- In$_{2}$GaN$_{3}$ (P3m1, No. 156): SevenNet-l3i5 (machine-learned potential) cell volume per atom 15 Å³/atom
- In$_{2}$YAlN$_{4}$ (I$\bar{4}$, No. 82): PBEsol conduction-band effective mass 0.26 m0
- Ca$_{3}$PbF$_{8}$ (P4/mmm, No. 123): PET-MAD-S 1.6 (machine-learned potential) lowest zone-centre optic mode frequency (negative when imaginary) 63.71 cm⁻¹
- FeAu$_{7}$ (I4/mmm, No. 139): LDA N(E) within ~0.4 eV of E$_{F}$ 0.742 states/eV per atom, highest spin moment of any atom 2.900 μB
- MnVO3 (R-3): PBE (remark: doubtful) N(E) within ~0.2 eV of E$_{F}$ 0.392 states/eV per atom, near-E$_{F}$ spin polarization -90.73 %
- NbAsI (P$\bar{6}$m2, No. 187): PW91 (remark: doubtful) N(E) within ~0.2 eV of E$_{F}$ 0.477 states/eV per atom
- HfZr$_{2}$TiO$_{8}$ (C222, No. 21), under +3% shear between [010] and [100]: PBEsol average nearest-neighbor distance 2.005 Å, smallest first-neighbour distance of hafnium 2.066 Å, longest center-to-vertex distance in the Hf coordination polyhedron 2.075 Å
- PdNi$_{7}$Ge$_{4}$Si$_{4}$ (Pm, No. 6), (001) in-plane biaxial strain of +1.5%: PBE longest center-to-vertex distance in the Si coordination polyhedron 2.682 Å, (001) out-of-plane strain -1.610 %